Compound & Case & Theory & Remark & Result \\
\hline
atomic O on Cp-precovered Ir(111) (1.9 Cp/nm²) & simulation cell of 1.61 nm² in the surface plane & optB88-vdW//rev-vdW-DF2 & the same calculation in rev-vdW-DF2 missed its lab check on clean surfaces; the layer has a lower arrangement that the search missed & formation energy (against H2O(g) and H2(g)) 0.40 eV \\
H adatom on Ru(10-15) already carrying 17.7 Si atoms/nm² & simulation cell of 1.35 nm² in the surface plane & r2SCAN+rVV10//rev-vdW-DF2 & the same calculation in rev-vdW-DF2 missed its lab check on clean surfaces; the surface itself rearranges; the layer rearranges into a lower form than its reference; the layer is metastable & formation energy (against H2(g)) -0.77 eV; change in adsorption energy from the clean surface (positive if weaker) -0.02 eV \\